compound; case; theory; remark; result
clean molybdenum (110) surface; "reaction [CH3O3S]* + Mo(CO)6 → [CH3O3S]Mo(CO)5* + CO at a full inhibitor layer of methanesulfonic acid (bound by MeSO3H → CH3SO3* + ½ H2; 5.9 per nm²), less one molecule per cell,, surface cell area 1.54 nm², p = 10 Pa"; transition-state theory on rev-vdW-DF2//r2SCAN+rVV10; "not checked against measurements; the reference layer relaxed to a lower form; with estimated vibrations"; "Arrhenius activation energy of the reaction from the adsorbed state at 250 °C 1.05 eV; log k (base 10, k in s⁻¹) for the surface reaction from the adsorbed state at 250 °C -1.2; log10 of the backward rate constant (s⁻¹) at 250 °C 8.6; log10 γ (γ = reaction probability per collision) at 250 °C -15.0"
amorphous Al2O3 with 7.2 OH per nm²; "reaction [C4H4N]* + MoCl5 → Cl* + [C4H4N]MoCl4 at a full inhibitor layer of pyrrole (bound by pyrrole + OH* → C4H4N* + H2O; 2.7 per nm²), less one molecule per cell,, 1.11 nm² cell, gas at 10 Pa"; transition-state theory on r2SCAN+rVV10; "not checked against measurements; from a constrained structure, not a true saddle; one patch of a glass that a learned potential made; the slab has a lower form; with estimated vibrations"; "Arrhenius activation energy of the reaction from the adsorbed state at 400 °C 0.86 eV; base-10 logarithm of the Arrhenius A factor for reaction from the adsorbed precursor state in s⁻¹ at 400 °C 13.2; log k (base 10, k in s⁻¹) for the surface reaction from the adsorbed state at 400 °C 6.8; log10 γ (γ = reaction probability per collision) at 400 °C 0.0"
dried amorphous SiO2, with strained, exposed Si and 1.4 free OH per nm²; "reaction MoO2Cl2 → MoO2Cl2* (in which the surface's O-Si bond parts) at a full inhibitor layer of aniline (bound by aniline → C6H6N* + H*; 1.4 per nm²), less one molecule per cell,, 1.45 nm² cell, gas at 10 Pa"; transition-state theory on rev-vdW-DF2//r2SCAN+rVV10; "not checked against measurements; an unconfirmed saddle; one patch of a glass that a learned potential made; the slab has a lower form; with estimated vibrations"; "Arrhenius activation energy of the reaction from the adsorbed state at 400 °C 0.39 eV; log k (base 10, k in s⁻¹) for the surface reaction from the adsorbed state at 400 °C 10.3; log10 of the backward rate constant (s⁻¹) at 400 °C 2.5; log10 of the one-way (forward) rate per site in s⁻¹ at 400 °C, with no reverse reaction 1.5"
Si(100)-(2×1) with two Cl per dimer, one on each dimer atom; reaction Cl* + BuSH → SBu* + HCl (BuSH = butanethiol), surface cell area 1.18 nm², p = 10 Pa; transition-state theory on r2SCAN+rVV10; "this method missed its lab check on sticking probabilities; the saddle covers only part of the step"; "Arrhenius activation energy of the reaction from the adsorbed state at 250 °C 0.74 eV; base-10 logarithm of the Arrhenius A factor for reaction from the adsorbed precursor state in s⁻¹ at 250 °C 10.8; log k (base 10, k in s⁻¹) for the surface reaction from the adsorbed state at 250 °C 3.7; log10 of the backward rate constant (s⁻¹) at 250 °C 9.3; log10 γ (γ = reaction probability per collision) at 250 °C -10.3"
amorphous Si₃N₄ surface with 4.3 NH₂ nm⁻² and 4.3 NH nm⁻²; "reaction N-H* + MoO2Br2 → N-MoO2Br* + HBr at a full inhibitor layer of acetic acid (bound by AcOH + NH2* → C2H3O2* + NH3; 4.3 per nm²), less one molecule per cell,, surface cell area 1.16 nm², p = 10 Pa"; transition-state theory on rev-vdW-DF2//r2SCAN+rVV10; "not checked against measurements; its edge-sharing tetrahedra may be unusually reactive; one patch of a glass that a learned potential made; the slab has a lower form; with estimated vibrations"; "Arrhenius activation energy of the reaction from the adsorbed state at 400 °C 1.24 eV; log k (base 10, k in s⁻¹) for the surface reaction from the adsorbed state at 400 °C 3.9; log10 of the backward rate constant (s⁻¹) at 400 °C 11.5; log10 γ (γ = reaction probability per collision) at 400 °C -5.9"
clean tungsten (110) surface; "reaction HfCpCl3 → C5H4Cl3Hf* + H* (by C-H scission; HfCpCl3 = trichloro(cyclopentadienyl)hafnium) at a full inhibitor layer of bis(dimethylamino)dimethylsilane (bound by SiMe2(NMe2)2 → SiC4H12N* + C2H6N*; 1.3 per nm²), surface cell area 1.48 nm², p = 10 Pa"; transition-state theory on optB88-vdW//r2SCAN+rVV10; "not checked against measurements; the inhibitors move aside, over an unknown barrier; with estimated vibrations"; "Arrhenius activation energy of the reaction from the adsorbed state at 250 °C 1.50 eV; log k (base 10, k in s⁻¹) for the surface reaction from the adsorbed state at 250 °C -2.2; log10 of the backward rate constant (s⁻¹) at 250 °C 5.4; log10 γ (γ = reaction probability per collision) at 250 °C -14.6"
amorphous HfO2 with 6.7 OH per nm²; "reaction O-H* + HfCp(NMe2)3 → O-Hf(C5H5)(NMe2)2* + HNMe2 (HfCp(NMe2)3 = (cyclopentadienyl)tris(dimethylamido)hafnium) at a full inhibitor layer of trichloro(propyl)silane (bound by Si(nPr)Cl3 + H* → SiC3H7Cl2* + HCl; 2.5 per nm²), less one molecule per cell,, 1.19 nm² cell, gas at 10 Pa"; transition-state theory on ωB97M-V//r2SCAN+rVV10; "not checked against measurements; a surface atom is drawn up, over an unknown barrier; from a constrained structure, not a true saddle; one patch of a glass that a learned potential made; the top may be a constrained point on the way into the layer; with estimated vibrations"; "Arrhenius activation energy of the reaction from the adsorbed state at 250 °C 1.52 eV; log k (base 10, k in s⁻¹) for the surface reaction from the adsorbed state at 250 °C -6.6; log10 of the backward rate constant (s⁻¹) at 250 °C 4.5; log10 γ (γ = reaction probability per collision) at 250 °C -14.8"
clean cobalt (0001) surface; "reaction [C2H5O]* + MoO2Cl2 → Cl* + [C2H5O]MoO2Cl at a full inhibitor layer of ethanol (bound by EtOH → C2H5O* + ½ H2; 5.4 per nm²), surface cell area 1.47 nm², p = 10 Pa"; transition-state theory on r2SCAN+rVV10; "not checked against measurements; from a constrained structure, not a true saddle; the adsorbed precursor is ionized, so this holds only at about one per cell; the top may be a constrained point on the way into the layer; with estimated vibrations"; "Arrhenius activation energy of the reaction from the adsorbed state at 400 °C 0.44 eV; base-10 logarithm of the Arrhenius A factor for reaction from the adsorbed precursor state in s⁻¹ at 400 °C 12.8; log k (base 10, k in s⁻¹) for the surface reaction from the adsorbed state at 400 °C 9.5"
monoclinic ZrO₂(1̄11), hydroxylated (4.5 bridging OH per nm²); "reaction [C4H8O]H* + HfCl4 → [C4H8O]HfCl3* + HCl at a full inhibitor layer of butanal (bound by butanal + H* → C4H9O*; 3.0 per nm²), surface cell area 1.33 nm², p = 10 Pa"; transition-state theory on rev-vdW-DF2//r2SCAN+rVV10; "not checked against measurements; an unconfirmed saddle; with estimated vibrations"; "Arrhenius activation energy of the reaction from the adsorbed state at 250 °C 0.23 eV; log k (base 10, k in s⁻¹) for the surface reaction from the adsorbed state at 250 °C 10.9; log10 γ (γ = reaction probability per collision) at 250 °C 0.0"
amorphous TiO₂ with 4.1×10¹⁴ OH/cm²; "reaction C5H7O2* + H2O → Hacac + OH* at a full inhibitor layer of acetylacetone (enol) (bound by Hacac + OH* → C5H7O2* + H2O; 2.0 per nm²), surface cell area 1.46 nm², p = 10 Pa"; transition-state theory on optB88-vdW//r2SCAN+rVV10; "r2SCAN+rVV10 missed its lab check on layers' densities and losses; one patch of a glass that a learned potential made"; "Arrhenius activation energy of the reaction from the adsorbed state at 250 °C 0.68 eV; log k (base 10, k in s⁻¹) for the surface reaction from the adsorbed state at 250 °C 5.6; log10 of the backward rate constant (s⁻¹) at 250 °C 11.8; Arrhenius-form activation energy for release of the gaseous product from the surface at 250 °C 0.83 eV; decadic logarithm of the rate constant for release of the gaseous product from the surface in s⁻¹ at 250 °C 10.4; log10 γ (γ = reaction probability per collision) at 250 °C -5.8"
clean (100) surface of TiN; "reaction WF6 → WF6* (between the inhibitors) at a full inhibitor layer of butanethiol (bound by BuSH → C4H9S* + ½ H2; 5.6 per nm²), less one molecule per cell,, surface cell area 1.78 nm², p = 10 Pa"; transition-state theory on optB88-vdW//r2SCAN+rVV10; "not checked against measurements; from a constrained structure, not a true saddle; the inhibitors move aside, over an unknown barrier; the reference layer relaxed to a lower form; the top may be a constrained point on the way into the layer; with estimated vibrations"; "Arrhenius activation energy of the reaction from the adsorbed state at 400 °C 0.24 eV; log k (base 10, k in s⁻¹) for the surface reaction from the adsorbed state at 400 °C 10.4; log10 of the backward rate constant (s⁻¹) at 400 °C 5.7; log10 of the one-way (forward) rate per site in s⁻¹ at 400 °C, with no reverse reaction 3.0"
clean ruthenium (0001) surface; "reaction Ru(dmpd)2 → C14H21Ru* + H* (by C-H scission; Ru(dmpd)2 = bis(2,4-dimethylpentadienyl)ruthenium) at a full inhibitor layer of acetylacetone (enol) (bound by Hacac → C5H7O2* + ½ H2; 2.5 per nm²), less one molecule per cell,, surface cell area 1.57 nm², p = 10 Pa"; transition-state theory on r2SCAN+rVV10; "not checked against measurements; with estimated vibrations"; "Arrhenius activation energy of the reaction from the adsorbed state at 250 °C 0.43 eV; base-10 logarithm of the Arrhenius A factor for reaction from the adsorbed precursor state in s⁻¹ at 250 °C 12.3; log k (base 10, k in s⁻¹) for the surface reaction from the adsorbed state at 250 °C 8.2; log10 of the backward rate constant (s⁻¹) at 250 °C 6.7; log10 γ (γ = reaction probability per collision) at 250 °C -1.3"
clean copper (111) surface; "reaction Hf(OtBu)4 → C16H35HfO4* + H* (by C-H scission; Hf(OtBu)4 = tetrakis(tert-butoxo)hafnium) at a full inhibitor layer of aniline (bound by aniline → C6H6N* + ½ H2; 5.4 per nm²), less one molecule per cell,, surface cell area 1.48 nm², p = 10 Pa"; transition-state theory on r2SCAN+rVV10; "not checked against measurements; with estimated vibrations"; "Arrhenius activation energy of the reaction from the adsorbed state at 250 °C 2.77 eV; base-10 logarithm of the Arrhenius A factor for reaction from the adsorbed precursor state in s⁻¹ at 250 °C 11.6; log k (base 10, k in s⁻¹) for the surface reaction from the adsorbed state at 250 °C -15.1; log10 of the backward rate constant (s⁻¹) at 250 °C 8.5; log10 γ (γ = reaction probability per collision) at 250 °C -29.0"
amorphous Ta₂O₅ with 4.7×10¹⁴ OH/cm²; "reaction Ru(tmm)(CO)3 → Ru(tmm)(CO)2* + CO (Ru(tmm)(CO)3 = tricarbonyl(trimethylenemethane)ruthenium) at a full inhibitor layer of trimethoxy(propyl)silane (bound by Si(nPr)(OMe)3 + H* → SiC5H13O2* + CH4O; 1.6 per nm²), surface cell area 1.27 nm², p = 10 Pa"; transition-state theory on rev-vdW-DF2//r2SCAN+rVV10; "not checked against measurements; an unconfirmed saddle; one patch of a glass that a learned potential made; the slab has a lower form; with estimated vibrations"; "Arrhenius activation energy of the reaction from the adsorbed state at 250 °C 1.68 eV; log k (base 10, k in s⁻¹) for the surface reaction from the adsorbed state at 250 °C -3.4; log10 of the backward rate constant (s⁻¹) at 250 °C 8.4; log10 γ (γ = reaction probability per collision) at 250 °C -16.2"
bare C54-TiSi2(001); "reaction HfCl4 → HfCl3* + Cl* at a full inhibitor layer of pyridine (bound by pyridine → C5H4N* + H*; 3.8 per nm²), less one molecule per cell,, 1.57 nm² cell, gas at 10 Pa"; transition-state theory on optB88-vdW//r2SCAN+rVV10; "not checked against measurements; a higher saddle may lie on the way; the slab has a lower form; with estimated vibrations"; "Arrhenius activation energy of the reaction from the adsorbed state at 250 °C 0.61 eV; log k (base 10, k in s⁻¹) for the surface reaction from the adsorbed state at 250 °C 7.3; log10 of the backward rate constant (s⁻¹) at 250 °C 12.7; log10 of the one-way (forward) rate per site in s⁻¹ at 250 °C, with no reverse reaction 2.5"